Q: What does ωB97M-V//ωB97X-D3(BJ) give for gaseous Hf(NiPr2)(OMe)3 (name: (diisopropylamido)trimethoxohafnium) (remark: the ion is at best metastable)?
A: The Hf 5d share of the extra electron's orbital in the relaxed anion is 36 %, the Hf 6s share of the extra electron's orbital in the relaxed anion is 27 %, the share of the extra electron's orbital in the relaxed anion that lies outside the free atoms' occupied shells is 22 % and the root-mean-square radius of the extra electron's orbital in the relaxed anion is 2.6 Å.